1. Cd<sub>2</sub>Mn<sub>3</sub>O<sub>8</sub> [R-3m, #166]: PBEsol ρ<sub>calc</sub> 5.89 g/cc
2. ScCo<sub>2</sub>RuB<sub>2</sub> [Cmmm, #65]: PBE ρ<sub>calc</sub> 7.13 g/cc, energy above the convex hull of competing phases 45 meV/atom, cohesive energy per atom 6.08 eV/atom, electronic DOS g(E<sub>F</sub>) 0.64 per eV per atom
3. KSmS<sub>2</sub> [R-3m, #166]: r2SCAN ρ<sub>calc</sub> 3.89 g/cc, energy above the convex hull of competing phases -189 meV/atom
4. Ti<sub>2</sub>Fe<sub>2</sub>GeAs [Pmc2<sub>1</sub>, #26]: r2SCAN ρ<sub>calc</sub> 6.93 g/cc, energy above the convex hull of competing phases 16 meV/atom, cohesive energy per atom 4.84 eV/atom, electronic DOS g(E<sub>F</sub>) 0.53 per eV per atom